- ZrNb$_2$VN$_4$ in Pmm2, $\mathrm{W_{Nb}}$ (site 1 of 2), site fraction 1/8: r2SCAN substitution energy 1.77 eV